{"compound": "B₄C₂Nb₃Ta₃", "space_group": "#164", "system": "substitutional P impurity at the C site (P_C), 1 of 6 replaced", "method": "DFT (r2SCAN)", "a [Å]": 3.250, "lattice parameter c [Å]": 15.89, "⟨d⟩ from the doped site to its 6 NNs [Å]": 2.468, "relative change in volume per atom [%]": 2.593}
{"compound": "GeSeSn₂Te₂", "space_group": "#156", "system": "(112̄0) face, 6.5 Å slab", "method": "DFT (PBE)", "IP [eV]": 4.69}
{"compound": "ullmannite-type PdSbTe", "system": "(001) face, 6.6 Å slab", "method": "DFT (r2SCAN)", "E_vac − E_CBM [eV]": 4.72}
{"compound": "NiRuSi₄", "space_group": "#123", "method": "r2SCAN+rVV10", "average DOS within approximately ±0.2 eV of the Fermi level [states/eV per atom]": 0.341}
{"compound": "La₅Sb₃", "space_group": "#193", "system": "neutral Sb vacancy (V_Sb), supercell size: 32 atoms, chemical potential limit: Sb-rich", "method": "PET-OMAD-S (machine-learned potential)", "defect formation energy [eV]": 2.96}
{"compound": "B2 AlNi", "system": "(110) face, 10.2 Å slab", "method": "DFT (r2SCAN)", "remark": "doubtful: it includes the strain energy of another functional's geometry", "surface energy per unit area [J/m^2]": 1.78}
{"compound": "O₂PbSn", "space_group": "#99", "system": "2D sheet, 3L", "method": "PBE0@PBE", "remark": "doubtful", "IP [eV]": 6.32}
{"compound": "elpasolite Rb2KGaF6", "space_group": "Fm-3m", "system": "Tl substituting for K, 1 in 4", "method": "PBE0@PBE", "calculated largest energy gap near the Fermi level [eV]": 6.796, "calculated energy gap between occupied and unoccupied states [eV]": 6.796}